[ωB97M-V//r²SCAN+rVV10] amorphous HfO₂ film surface with an areal OH density of 6.7/nm², inhibitor layer of (3-aminopropyl)triethoxysilane (bound by APTES + H* → SiC7H18NO2* + C2H6O), 1.19 nm² cell (remark: r2SCAN+rVV10 missed its lab check on layers' densities and losses; one patch of a glass that a learned potential made): areal density at saturation (limit: no sites left, or further molecules bound more than 1.1 eV less strongly than the first) = 1.7 molecules per nm²
[r²SCAN+rVV10] amorphous Si₃N₄, surface groups: 4.3 NH₂/nm² + 4.3 NH/nm², bis(ethylcyclopentadienyl)ruthenium adsorbed on a full inhibitor layer of (3-aminopropyl)triethoxysilane (bound by APTES → SiC9H22NO3* + H*; 1.7 per nm²), less one molecule per cell,, 1.16 nm² cell (remark: not checked against measurements; one patch of a glass that a learned potential made; the slab has a lower form): molecular adsorption energy, E(surface + molecule) − E(surface) − E(molecule) = -1.20 eV